First-principles data

CaBe15S16 [I-43m] was studied in r2SCAN, where its heat of formation equals -1.23 eV atom⁻¹.
RaCaSbH [P4/nmm] was studied in r2SCAN, where its heat of formation equals -0.98 eV atom⁻¹.